DFT results

r²SCAN run on TaSi2–AlSb (001) interface finished: areal energy density of the interface = 1.80 J m⁻²
r²SCAN run on MoNi4–3C-SiC (001) interface finished: areal energy density of the interface = 1.16 J m⁻²
r²SCAN run on ScZn on GaAs(110) finished: areal energy density of the interface = -0.70 J m⁻²
r²SCAN run on CoSi2–c-BN (110) interface finished: areal energy density of the interface = 4.32 J m⁻²
r²SCAN run on TiB on c-BN(001) finished: areal energy density of the interface = 3.51 J m⁻²
r²SCAN run on La2Sn5 on In2AsP(001) finished: areal energy density of the interface = -0.16 J m⁻²
r²SCAN run on Hf on BeTe(001) finished: areal energy density of the interface = 0.30 J m⁻²
r²SCAN run on ErSi–InAlP2 (110) interface finished: areal energy density of the interface = -0.41 J m⁻²